Calculated properties

| Compound | System | Method | Remark | Initial-state O 1s binding-energy shift (relative to its element's mean in the defect-free film) [eV] |
|---|---|---|---|---|
| low-density non-crystalline InGaZnO₄ (mass density 5.24 g/cm³) | O atom (neighbours Ga at 1.86 Å (which has 4 O), Ga at 1.87 Å (4 O), In at 2.23 Å (5 O)), defect-free quenched configuration #3 | r2SCAN | not checked against measurements; a learned potential made the glass | 0.51 |